Computed values

We ran PBEsol on r2SCAN geometries on one impact of a neutral 35 eV Ar atom on rearranged form of amorphous Al2O3 with F (incident along the normal, aimed at a point 0.1 Å from the middle of the widest gap between the top atoms, on a line that passes 0.39 Å from Al 1.4 Å below the top and 1.55 Å from O 0.9 Å below the top, slab at 0 K, at the moment of the greatest force on the projectile) (remark: not checked against measurements; one trajectory, not a mean; a learned potential made the glass) and found that its potential energy (relative to the slab at rest and the projectile far away) is 17.91 eV.

We ran RPBE on r2SCAN geometries on one impact of a neutral 25 eV He atom on bare W(100) (incident along the normal, on a line that passes 1.81 Å from W at the top and 1.89 Å from W at the top, slab at 0 K, at the moment of the greatest force on the projectile) (remark: not checked against measurements; one trajectory, not a mean) and found that its potential energy (relative to the slab at rest and the projectile far away) is 24.01 eV.

When one impact of a neutral 25 eV Ar atom on β-Si3N4(0001) with 6.0 NH2 and 6.0 NH per nm², after 4.0 exchanges per nm² of NH2 for F (incident along the normal, aimed at a point 0.1 Å from the highest Si atom, on a line that passes 0.54 Å from H 0.8 Å above the top and 0.95 Å from N at the top, slab at 0 K, at the moment of the greatest force on the projectile) is calculated with PBEsol on r2SCAN geometries (remark: not checked against measurements; one trajectory, not a mean), the potential energy (relative to the slab at rest and the projectile far away) is 13.92 eV.